Simulation summary

Pt [Fm-3m], Br trapped at a vacancy, vacancies in equilibrium, under 1 bar of Br2, if no compound forms by PBEsol on rescaled r²SCAN geometries (remark: not checked against measurements; run without spin, though r2SCAN would give the crystal moments) => log₁₀ c_eq (dissolved Br atoms per host atom, T = 100 °C) -38.0, log₁₀ c_eq (dissolved Br atoms per host atom, T = 400 °C) -22.5, log₁₀ c_eq (dissolved Br atoms per host atom, T = 800 °C) -15.3
Si2Cl6(a) → SiCl2SiCl3(a) + Cl(a) on Si-terminated TaSi2(10-12) predosed to a coverage of 5.2 I atoms/nm², in-plane cell area 1.53 nm² by RPBE//rev-vdW-DF2 (remark: the saddle has no imaginary mode on a rigid slab; the reactant is unbound in this method, so this means little) => activation energy (E_a) relative to the adsorbed reactant state 2.43 eV
otherwise H-covered Si(111), reaction Si3H8(g) → Si2H5* + SiH3* (dissociative adsorption) at two neighbouring top atoms (bare Si and bare Si), 1.15 nm² cell by transition-state theory on r²SCAN+rVV10 (remark: this method missed its lab check on barriers; a lower path may exist) => log10 of the surface reaction rate constant in s⁻¹, starting from the adsorbed state, at 800 °C 10.2, log10 of the surface reaction rate constant in s⁻¹, starting from the adsorbed state, at 1000 °C 10.6
β-Si3N4(0001) with 6.0 OH and 6.0 NH per nm², surface O atom (bonded to Si, and to Zr of the adsorbate; accepting 2 H bonds from N; 0.2 Å above the adsorbate-free surface's top heavy atom) beside reacted ZrCp(NMe2)3 (turned into C11H24N3Zr (with H from the slab, on O)), coverage 0.67 per nm² by r²SCAN ΔSCF on r²SCAN+rVV10 geometries (remark: its lab check passed, but had no case like this; the surface is metastable, as it has a lower form; other products may be lower) => O 1s binding energy (referenced to the vacuum level of the adsorbate-free surface, calibrated to one measured line) 535.69 eV
orthorhombic yttrium monosilicide [Cmcm], complex of a vacant Y site and the O interstitial, in a hole beside the vacant site by RPBE + defect scattering theory (remark: not checked against measurements; probably only metastable against splitting into two defects) => isotropic average of the dilute-limit defect resistivity per at.% 76.1 μΩ cm per at.%
wurtzite AlN [P63mc], S on N's site next to Ti on Al's site, in its lowest form at each charge by DFT-HSE06 (remark: the pair may not be bound; not checked against measurements) => (2+/+) level relative to the valence band maximum 2.56 eV, pressure coefficient of ε(+2/+1) − E_V 8 meV/GPa, d[E_C − ε(+2/+1)]/dP 36 meV/GPa
complex formation in water according to [VO(H2O)5]²⁺ + C6H5O7³⁻ = [VO(C6H5O7)(H2O)2]⁻ + 3 H2O, ligand, in any protonation state: citrate by ωB97M-V/SMD//B3LYP-D4 with no outer waters (remark: this method missed its lab check; the method's mean absolute error on like measurements is 9.3 log units) => decadic logarithm of the complexation constant at 25 °C 30.2, standard reaction Gibbs energy at 25 °C -172.3 kJ mol⁻¹
a-InGaZnO (In:Ga:Zn = 3:2:1), O atom (bonded to 3 In and 1 Zn; 3.53 Å from the defect) at an O vacancy (charge +2; the missing O was bonded to 1 In, 1 Ga and 2 Zn; nearest metals Ga at 2.3 Å, Zn at 2.3 Å, Zn at 2.5 Å, In at 2.6 Å and Zn at 3.1 Å) by DFT-r2SCAN (remark: not checked against measurements; a learned potential made the glass; without the cell's charged background, about 0.2 eV higher per unit of positive charge; with the core hole its sign may differ) => initial-state O 1s binding energy relative to the average for oxygen in the defect-free film 0.00 eV, change in the atom's initial-state O 1s binding energy on introducing the defect 0.07 eV
a free-standing (001) film of 6 cation layers cut from monoclinic (P21/c) HfO2, 2×1 cell, bare, doped with 1 Ba for Hf and 1 O vacancy per 53 Å² cell, dopants in the middle layers by one-shot HSE06 on r²SCAN+rVV10 orbitals and geometries (remark: not checked against measurements) => solution energy per Ba, taking up rock-salt BaO and giving off monoclinic HfO2 2.275 eV per Ba
gas-phase protolysis Ru(CH2CHCH2)2(cod) + HCl → Ru(CH2CHCH2)(cod)Cl + CH3CHCH2, cod: 1,5-cyclooctadiene by transition-state theory with Eckart tunneling on r²SCAN-D4//ωB97X-D3(BJ) (remark: the same calculation in ωB97M-V missed its lab check on rates) => log10(k_∞/cm³ molecule⁻¹ s⁻¹) at 100 °C -22.2, log10(k_∞/cm³ molecule⁻¹ s⁻¹) at 200 °C -20.1, log10(k_∞/cm³ molecule⁻¹ s⁻¹) at 300 °C -18.8, log10(k_∞/cm³ molecule⁻¹ s⁻¹) at 400 °C -17.9
cubic Mo3Al [Pm-3n], V_Mo–P complex by DFT-r2SCAN (remark: not checked against measurements) => log10 of the vacancy concentration per host atom required to trap 50% of the P at 100 °C -93.1, log10 of the vacancy concentration per host atom required to trap 50% of the P at 400 °C -51.9, log10 of the vacancy concentration per host atom required to trap 50% of the P at 800 °C -32.9
diamond-cubic Ge [Fd-3m], As on Ge's site next to a vacancy of Ge, in its lowest form at each charge by DFT-HSE06 (remark: the spin is unsure) => (0/-) level relative to the valence band maximum 0.18 eV, pressure coefficient of ε(0/-1) − E_V 3 meV/GPa, d[E_C − ε(0/-1)]/dP 48 meV/GPa
oxygen interstitial near the heterointerface of an amorphous ZrO2 film on amorphous Al2O3, 5.3 Å into the amorphous ZrO2 from interface 1, bonded to 1 O + 2 Zr at charge +2, bonded to 3 Zr at charge -2, Fermi level at the VBM of amorphous ZrO2, against O2 molecules by HISS (remark: one site in one model; not converged with the cell's size; its depth differs with its charge; not checked against measurements) => formation energy, charge state -1 3.68 eV, formation energy, charge state -2 4.98 eV
initially bare anatase TiO2(001), after adsorbing 10.9 HCl per nm², removal of one surface atom as H2O(g), 1.28 nm² cell by RPBE//r²SCAN+rVV10 (remark: not checked against measurements; a rebuilt layer, which a real surface needn't reach; an upper bound; may include the layer's own relaxation; the starting surface has a lower form) => lowest removal energy found among the sites, with any ligands supplied by the surface 0.12 eV
cubic gallium monoarsenide, complex of a vacant As site and a Te atom occupying an As lattice site, total spin moment of 1 μB in the +1 charge state and 0 μB in the 0 charge state by HISS (remark: one charge is never the lowest (negative U); such values missed their lab check) => vertical emission energy for radiative electron capture at charge state +1 0.46 eV, vertical hole photoionization energy of the defect in charge state +1 1.26 eV
CH3CH2I(ads) → CH2CH2I(ads) + H(ads) on Ru(0001) with 0.6 nm⁻² of preadsorbed para-cymene, 1.59 nm² cell, cymene: p-cymene by optB88-vdW//rev-vdW-DF2 (remark: the same calculation in rev-vdW-DF2 missed its lab check on clean surfaces' barriers; the saddle is mainly another motion than the bond's breaking; a reactant or product has no intact minimum; the clean surface's cell may differ in width; the clean surface's value is doubtful; further bonds break past the saddle) => ΔE_a,app (covered − clean), with gas-phase reference states 0.13 eV